Calculated properties

Compound & Space group & Case & Theory & Remark & Result \\
\hline
Mg-doped BP (F-43m, 3.12% of B sites substituted, 1.3×10²¹ cm⁻³) & - & periodic charge-neutral doping, pristine r2SCAN lattice constants, SOC not included & HSE06 on r2SCAN geometries & not checked against measurements; its carriers are neither clearly free nor bound; the valence band edge is ill-defined & calculated mean energy of the impurity band in the gap (above the valence band edge) 0.11 eV; calculated bottom of the impurity band in the gap (above the valence band edge) -0.13 eV; calculated top of the impurity band in the gap (above the valence band edge) 0.38 eV; filling of the impurity band in the gap 75 %; share on Mg of the impurity band in the gap 4 %; share on Mg's neighbors of the impurity band in the gap 31 % \\
one Se atom on free-standing monolayer 1H-WSe2 with two Se vacancies, one in each face and as close as they can be & - & - & r2SCAN+rVV10 & r2SCAN+rVV10 missed the one such barrier measured; bonds of the sheet break open; changing places with one of the sheet's atoms may be far easier & energy relative to the free atom (at the transition state for passing through) -2.40 eV; energy relative to an adatom on the pristine sheet (at the transition state for passing through) -1.14 eV \\
TiN(111)/HfO$_2$(001)/TiN(111) heterostructure with HfO$_2$ in the monoclinic phase & - & Hf atom (bonded to 5 O at 1.97 to 2.23 Å; bonded to the added O; 2.6 Å into the monoclinic HfO2(001) from the electrode's outer plane) at interstitial O (0.9 Å outside the electrode's outer plane) in a stack & r2SCAN & one small model of the interface & Bader charge of Hf (ground state) 1.97 e; gain of electrons on the atom with a core hole (in the bands within about 1 eV of the Fermi level) 0.66 \\
additional Cl atom in a-Ta$_{50}$Si$_{20}$N$_{30}$ & - & mean of the supercells, without zero-point correction & PBEsol on rescaled r2SCAN geometries & not checked against measurements; a site's energy may be too low, if the glass itself settled; a most stable site has a host atom moved to another place, and a lower one may have been missed; a lower path may have been missed; the glass itself settled at a site, which makes this unsure; the chain of hops may not join up in DFT; for H in metallic glasses such barriers are mostly above the measured ones; a learned potential made the glass & activation energy of diffusion 3.96 eV \\
gas-phase oxidative addition NbCp(CO)3 + CH3OH → NbH(CH3O)Cp(CO)3 & - & - & ωB97X-D3(BJ) & - & O-H distance (broken bond, in the product) 2.46 Å; O-H Mayer bond order (broken bond, in the product) 0.00; Nb-O distance (new bond in the product) 2.01 Å; Nb-O Mayer bond order (new bond in the product) 0.77; Nb-H distance (new bond in the product) 1.79 Å; Nb-H Mayer bond order (new bond in the product) 0.91 \\
bare p(2x2) Si(100) slab with buckled Si–Si dimers & - & band of the antisymmetric N-C stretch of CH3 bonded to N (one mode per cell) at the reacting site after the step SiMe3(NMe2) → SiMe3* + NMe2*, in-plane cell area of 1.2 nm² & rev-vdW-DF2 & the product may have lower forms & mean length of the stretching bonds 1.455 Å \\
clean Al(111) & - & ordered monolayer of the amine C12H27N (R-NH2 → RNH2*, R = dodecyl), 4.84 molecules/nm², 1 per cell & BEEF-vdW on rev-vdW-DF2 geometries & this kind of calculation missed its lab check; such changes were mostly too negative; a thicker slab binds a little more weakly; its size may be too small, as electrons can leak through the layer & change in work function on coating -2.42 eV \\
AlH(CH$_3$) on the Al/Ni-terminated (110) surface of NiAl at an initial PF$_3$ coverage of 3.2 nm⁻² & - & in-plane cell area 0.94 nm² & rev-vdW-DF2 & - & net Bader charge on the adsorbate 0.72 e; work function change on adsorption -0.25 eV; highest harmonic wavenumber of the adsorbate 3027 cm-1 \\
wurtzite AlN & P63mc & Ge on Al's site next to Y on Al's site, charge 0, spin 1/2, about C1 symmetry, nucleus: Y with 5 N at 2.16 to 2.93 Å, part of the defect, 2.92 Å from the atom with the most spin & HSE06 & this charge is never the stable one; the isotropic part lacks core polarization & principal ⁸⁹Y hyperfine value (smallest in size) -11.1 MHz; principal ⁸⁹Y hyperfine value (middle in size) -12.0 MHz; principal ⁸⁹Y hyperfine value (largest in size) -31.2 MHz \\
Mo(PF$_3$)$_5$/MoSi$_2$(110) (tetragonal phase, Mo/Si-terminated) & - & - & rev-vdW-DF2 & - & net Bader charge on the adsorbate -0.63 e; work function change on adsorption (one adsorbate per 1.61 nm²) 0.56 eV; highest harmonic wavenumber of the adsorbate 869 cm-1 \\
amorphous In-Ga-Zn oxide (In:Ga:Zn = 1:1:2) & - & O atom (bonded to 1 In, 1 Ga and 1 Zn; 3.48 Å from the defect) at interstitial H (charge +1; as a hydroxyl; nearest metals Zn at 2.3 Å, Zn at 2.4 Å, Ga at 2.8 Å, Zn at 3.1 Å and Ga at 3.2 Å) & r2SCAN & such values missed their lab check; a learned potential made the glass & quadrupole coupling C_Q of ¹⁷O 4.93 MHz; field-gradient asymmetry η 0.49 \\
TiAl$_3$ & #139 & Mo diffusion via vacancies, Mo on an Al site next to an Al vacancy, the lowest-energy complex having Mo shifted to Ti's site, μ limits set by elemental references or spontaneous vacancies, other phases excluded & PBEsol on r2SCAN geometries & the same calculation in r2SCAN missed its lab check; a lower, disordered structure isn't counted; an upper bound; diffusion in real samples may be far faster & activation energy of diffusion with equilibrium vacancies (Ti-rich) 2.86 eV; activation energy of diffusion with equilibrium vacancies (Al-rich) 3.40 eV \\
β-Si$_3$N$_4$ & #176 & $\mathrm{H_{i}}$-$\mathrm{v_{N}}$ associate, N site, CN = 3 (Si), d$_{avg}$ = 1.74 Å, M = 1 μB (q = -1), 0 μB (q = -2), metastable at q = -1 & HSE06 & one charge is never the lowest (negative U) & mass-weighted displacement ΔQ between the charge states (-1/-2) 1.68 amu^½ Å; largest displacement of an atom between the charge states (-1/-2) 0.23 Å \\
wurtzite GaN & P63mc & interstitial W, charge +2, spin 1, about Cs symmetry, nucleus: W with 4 N at 1.96 to 2.54 Å and 1 Ga at 2.38 Å, part of the defect and with the most spin & DD-PBE0 on HSE06 geometries & transition-metal guests' couplings missed their lab check; much of the isotropic part may be the PAW potential's error; the PAW potential made test molecules' isotropic parts too large; the orbital term is left out, and may be large; the isotropic part lacks core polarization & isotropic ¹⁸³W hyperfine coupling a 125 MHz \\
clean wurtzite ZnO(10$\bar{1}$0) & - & ordered monolayer of C6H6O (R-OH → RO* + H*, R = phenyl, H* on a surface anion), 3.98 molecules/nm², 2 per cell & BEEF-vdW on rev-vdW-DF2 geometries & not checked against measurements & reaction energy per molecule (from the uncoated surface and the gas, negative if favourable) -1.43 eV \\
(100) surface of Si$_{0.5}$Ge$_{0.5}$ in the 2×1 reconstruction with one H at each end of every dimer & - & etch step (*Ge)(*Si)Ge(OH)2 + H2O(g) → (*Si)Ge(OH)3 + *GeH (H2O breaking the Ge-Ge back bond; once the site has reacted with 1 H2O), the Ge atom with initial neighbours O 1.79 Å, O 1.80 Å, Si 2.40 Å, Ge 2.44 Å, cleaving its 2.44 Å bond, 1.22 nm² slab cell & rev-vdW-DF2//r2SCAN+rVV10 & not checked against measurements; one random arrangement of the alloy & adsorption energy before reaction (negative if bound) -0.48 eV; reaction energy (from the separated reactants to the product) 0.35 eV \\